Calculated properties

* ScZnAlO4 [R3m], (11-20) surface, 4.9 Å film: PBEsol mean distance to the nearest neighbour 1.850 Å, distance between the film's outermost nuclei 4.740 Å, shortest distance between two atoms 1.701 Å
* NaCr$_{2}$S$_{4}$ [P2/m, monoclinic], (110) slab, 6.0 Å slab: PBE mean distance to the nearest neighbour 2.336 Å, distance between the film's outermost nuclei 4.843 Å, shortest distance between two atoms 2.252 Å
* Ge2Sb2Te5 [Cm], (010) surface, 9.2 Å film: PBE mean distance to the nearest neighbour 2.817 Å, distance between the film's outermost nuclei 6.763 Å, shortest distance between two atoms 2.708 Å
* Na4AgCl5 [Immm], (100) surface, 4.0 Å film: PBE mean distance to the nearest neighbour 2.621 Å, distance between the film's outermost nuclei 7.730 Å, shortest distance between two atoms 2.530 Å
* niobium diselenide [P6$_{3}$/mmc, hexagonal], atomically thin sheet, number of layers: 4: PBE+D3(BJ) mean distance to the nearest neighbour 2.591 Å, height between the outermost atoms 21.74 Å, mean spacing of the layers 6.118 Å
* AuCu3-type LaBi$_{3}$, (111) slab, 5.8 Å slab: PBE mean distance to the nearest neighbour 3.395 Å, distance between the film's outermost nuclei 2.988 Å, shortest distance between two atoms 3.391 Å
* C40 tantalum disilicide, (0001) slab, 8.8 Å slab: PBE mean distance to the nearest neighbour 2.598 Å, distance between the film's outermost nuclei 6.775 Å, shortest distance between two atoms 2.546 Å
* Ga$_{3}$PAs$_{2}$ [Pmn2$_{1}$, orthorhombic], (100) slab, 7.9 Å slab: PBEsol mean distance to the nearest neighbour 2.384 Å, distance between the film's outermost nuclei 6.575 Å, shortest distance between two atoms 2.324 Å
* RuPdZnPb [P4mm, tetragonal], (110) slab, 4.6 Å slab: PBEsol mean distance to the nearest neighbour 2.564 Å, distance between the film's outermost nuclei 3.784 Å, shortest distance between two atoms 2.461 Å
* C54 titanium digermanide, (001) slab, 6.5 Å slab: r²SCAN mean distance to the nearest neighbour 2.648 Å, distance between the film's outermost nuclei 4.587 Å, shortest distance between two atoms 2.578 Å
* C54 titanium disilicide, (010) slab, 10.3 Å slab: PBE mean distance to the nearest neighbour 2.523 Å, distance between the film's outermost nuclei 9.354 Å, shortest distance between two atoms 2.497 Å
* Ti$_{2}$Mo$_{2}$CN [I-4m2, tetragonal], (100) slab, 4.2 Å slab: PBE mean distance to the nearest neighbour 2.026 Å, distance between the film's outermost nuclei 2.781 Å, shortest distance between two atoms 2.007 Å
* half-Heusler MnNiAs, (110) slab, 6.0 Å slab: PBE mean distance to the nearest neighbour 2.402 Å, distance between the film's outermost nuclei 4.023 Å, shortest distance between two atoms 2.364 Å
* VSiC$_{2}$ [R3m, rhombohedral], (11-20) slab, 6.2 Å slab: PBEsol mean distance to the nearest neighbour 1.844 Å, distance between the film's outermost nuclei 4.605 Å, shortest distance between two atoms 1.795 Å
* InGaAlAs3 [Imm2], (100) surface, 4.1 Å film: PBEsol mean distance to the nearest neighbour 2.439 Å, distance between the film's outermost nuclei 2.713 Å, shortest distance between two atoms 2.400 Å
* LaNiSi [I4$_{1}$md, tetragonal], (110) slab, 5.8 Å slab: LDA mean distance to the nearest neighbour 2.438 Å, distance between the film's outermost nuclei 4.211 Å, shortest distance between two atoms 2.197 Å
* θ-TaN [P-6m2], (11-20) surface, 5.9 Å film: PBEsol mean distance to the nearest neighbour 2.102 Å, distance between the film's outermost nuclei 4.177 Å, shortest distance between two atoms 2.047 Å
* BiSbSeTe2 [R3m], sheet, 3 layers: PBE+D3(BJ) mean distance to the nearest neighbour 3.009 Å, height between the outermost atoms 26.89 Å, mean spacing of the layers 9.876 Å
* wurtzite aluminum arsenide, (10-10) slab, 3.5 Å slab: r²SCAN mean distance to the nearest neighbour 2.385 Å, distance between the film's outermost nuclei 1.657 Å, shortest distance between two atoms 2.385 Å
* Ni$_{2}$MnGa [I4/mmm, tetragonal], (100) slab, 5.6 Å slab: PBEsol mean distance to the nearest neighbour 2.440 Å, distance between the film's outermost nuclei 3.951 Å, shortest distance between two atoms 2.362 Å
* YGe3 [Cmcm], (001) surface, 3.9 Å film: r²SCAN mean distance to the nearest neighbour 2.569 Å, distance between the film's outermost nuclei 2.287 Å, shortest distance between two atoms 2.444 Å
* tin, thin film exposing the (111) face, thickness ≈ 8 Å, Ge substituted for the outermost Sn: PBEsol mean distance to the nearest neighbour 2.952 Å, height between the outermost atoms 4.466 Å, distance from a replaced site to the nearest atom of the rest of the film 2.952 Å
* chalcopyrite InGaP$_{2}$, (110) slab, 8.0 Å slab: PBEsol mean distance to the nearest neighbour 2.382 Å, distance between the film's outermost nuclei 6.654 Å, shortest distance between two atoms 2.313 Å
* In₃TeSeS [P3m1, #156], (11-20) surface, 4.1 Å film: PBEsol mean distance to the nearest neighbour 2.677 Å, distance between the film's outermost nuclei 2.962 Å, shortest distance between two atoms 2.508 Å
* CuSn4 [Ccce], (110) surface, 5.7 Å film: PBE mean distance to the nearest neighbour 2.713 Å, distance between the film's outermost nuclei 4.593 Å, shortest distance between two atoms 2.689 Å
* Mn$_{3}$Ge [Pm-3m, cubic], (111) slab, 4.1 Å slab: PBEsol mean distance to the nearest neighbour 2.352 Å, distance between the film's outermost nuclei 2.555 Å, shortest distance between two atoms 2.280 Å
* PtCu, (11-20) film, about 10 Å thick ({110} on the underlying cubic axes), with Ni for the outermost Cu: PBE mean distance to the nearest neighbour 2.583 Å, height between the outermost atoms 8.037 Å, distance from a replaced site to the nearest atom of the rest of the film 2.511 Å
* AuIn [P4/mmm, tetragonal], (110) slab, 15.6 Å slab: PBEsol mean distance to the nearest neighbour 2.922 Å, distance between the film's outermost nuclei 13.10 Å, shortest distance between two atoms 2.922 Å
* Ca2SnO4 [Pbam], (100) surface, 8.6 Å film: PBEsol mean distance to the nearest neighbour 2.125 Å, distance between the film's outermost nuclei 8.096 Å, shortest distance between two atoms 1.985 Å
* Mn$_{3}$Zn$_{2}$Al [P4/mmm, tetragonal], (110) slab, 7.8 Å slab: PBE mean distance to the nearest neighbour 2.611 Å, distance between the film's outermost nuclei 6.025 Å, shortest distance between two atoms 2.572 Å
* In$_{2}$SeS [R3m, rhombohedral], atomically thin sheet, number of layers: 4: r²SCAN+D3(BJ) mean distance to the nearest neighbour 2.583 Å, height between the outermost atoms 29.99 Å, mean spacing of the layers 8.225 Å
* AuAlS$_{3}$ [Cc, monoclinic], (010) slab, 5.6 Å slab: PBEsol mean distance to the nearest neighbour 2.248 Å, distance between the film's outermost nuclei 3.869 Å, shortest distance between two atoms 2.146 Å